With DFT (r2SCAN), we obtain for BaCaAu [P2₁/c] an electrons per atom (filled shells, Ba 5p) of 6.0, a band centre from the Fermi level (filled shells, Ba 5p) of -14.50 eV, an electrons per atom (filled shells, Au 5d) of 9.9 and a band centre from the Fermi level (filled shells, Au 5d) of -4.86 eV. Calculations on EuSc3(BO3)4 [C2/c] with DFT (r2SCAN) yield an electrons per atom (filled shells, Eu 5d) of 1.0, a band centre from the valence band top (filled shells, Eu 5d) of -3.05 eV, an electrons per atom (filled shells, Eu 4f) of 6.2, a band centre from the valence band top (filled shells, Eu 4f) of -1.14 eV, an electrons per atom (filled shells, Sc 3d) of 1.1 and a band centre from the valence band top (filled shells, Sc 3d) of -3.17 eV. With DFT (r2SCAN), we obtain for Hf₂Cu [C2/m] an electrons per atom (filled shells, Hf 5d) of 3.1, a band centre from the Fermi level (filled shells, Hf 5d) of -1.78 eV, an electrons per atom (filled shells, Cu 3d) of 9.6 and a band centre from the Fermi level (filled shells, Cu 3d) of -3.81 eV. Calculations on Zr₄Ni₂Al₅ [P2/m] with DFT (r2SCAN) yield an electrons per atom (filled shells, Zr 4d) of 3.2, a band centre from the Fermi level (filled shells, Zr 4d) of -2.19 eV, an electrons per atom (filled shells, Ni 3d) of 8.8, a band centre from the Fermi level (filled shells, Ni 3d) of -2.51 eV, an electrons per atom (filled shells, Al 3p) of 2.3 and a band centre from the Fermi level (filled shells, Al 3p) of -2.75 eV. With DFT (r2SCAN), we obtain for V₂Cr₄Zn₃C₃ [C2/c] an electrons per atom (filled shells, C 2p) of 3.3 and a band centre from the Fermi level (filled shells, C 2p) of -4.95 eV. With DFT (r2SCAN), we obtain for Ni₂Rh₄IrPt [P4/mmm] an electrons per atom (filled shells, Pt 5d) of 8.9 and a band centre from the Fermi level (filled shells, Pt 5d) of -3.95 eV. Calculations on C₇H₇BN₂O [P2₁/c] with r²SCAN+rVV10 yield an electrons per atom (filled shells, C 2p) of 2.9, a band centre from the valence band top (filled shells, C 2p) of -4.92 eV, an electrons per atom (filled shells, H 1s) of 0.6, a band centre from the valence band top (filled shells, H 1s) of -6.47 eV, an electrons per atom (filled shells, B 2p) of 1.5 and a band centre from the valence band top (filled shells, B 2p) of -5.08 eV. With DFT (r2SCAN), we obtain for MgPt₄Ga₂Al [R-3m] an electrons per atom (filled shells, Al 3p) of 2.1 and a band centre from the Fermi level (filled shells, Al 3p) of -5.29 eV. With DFT (r2SCAN), we obtain for PuIrSn [P-62m] an electrons per atom (filled shells, Sn 5s) of 1.2, a band centre from the Fermi level (filled shells, Sn 5s) of -7.84 eV, an electrons per atom (filled shells, Sn 5p) of 2.5 and a band centre from the Fermi level (filled shells, Sn 5p) of -3.15 eV. With DFT (r2SCAN), we obtain for Rb₃YbV₂O₈ [P-3m1] an electrons per atom (filled shells, Rb 4p) of 5.9, a band centre from the valence band top (filled shells, Rb 4p) of -9.01 eV, an electrons per atom (filled shells, Yb 5d) of 1.2, a band centre from the valence band top (filled shells, Yb 5d) of -2.82 eV, an electrons per atom (filled shells, Yb 4f) of 13 and a band centre from the valence band top (filled shells, Yb 4f) of -1.22 eV. With DFT (r2SCAN), we obtain for AgTaO₂(SeO₃) [Pbcm] an electrons per atom (filled shells, O 2p) of 4.9 and a band centre from the valence band top (filled shells, O 2p) of -3.35 eV. With DFT (r2SCAN), we obtain for SrAg₉Zn₂ [I4₁/amd] an electrons per atom (filled shells, Ag 4d) of 9.9, a band centre from the Fermi level (filled shells, Ag 4d) of -4.96 eV, an electrons per atom (filled shells, Zn 3d) of 10 and a band centre from the Fermi level (filled shells, Zn 3d) of -7.72 eV. Calculations on Li4Cu3O6 [Cm] with DFT (r2SCAN) yield an electrons per atom (filled shells, Cu 3d) of 9.1, a band centre from the Fermi level (filled shells, Cu 3d) of -3.56 eV, an electrons per atom (filled shells, O 2p) of 5.2 and a band centre from the Fermi level (filled shells, O 2p) of -3.71 eV. With r²SCAN+rVV10, we obtain for Al(SeH)Se [Pm] an electrons per atom (filled shells, Al 3p) of 1.6, an electrons per atom (filled shells, H 1s) of 0.7, a band centre from the valence band top (filled shells, H 1s) of -5.01 eV, an electrons per atom (filled shells, Se 4p) of 4.5 and a band centre from the valence band top (filled shells, Se 4p) of -2.36 eV. With r²SCAN+rVV10, we obtain for BaCa₃Pt [P-1] an electrons per atom (filled shells, Ba 5p) of 6.0, a band centre from the Fermi level (filled shells, Ba 5p) of -14.31 eV, an electrons per atom (filled shells, Pt 5d) of 9.5 and a band centre from the Fermi level (filled shells, Pt 5d) of -3.27 eV. With DFT (r2SCAN), we obtain for Eu₂PdSi₃ [P6/mmm] an electrons per atom (filled shells, Si 3p) of 2.8 and a band centre from the Fermi level (filled shells, Si 3p) of -2.95 eV.